We ran PET-OMAD-S (machine-learned potential) on ordered W0.1Mo0.9 in P4/mmm and found that its ΔH_f is 0.00 eV per atom. When a neutral W vacancy (site 2 of 2) in Ta4W3Ru in Pmmm (32-atom cell, from the pure elements) is calculated with HSE (remark: doubtful: it includes the strain energy of another functional's geometry), the E_f is 3.23 eV.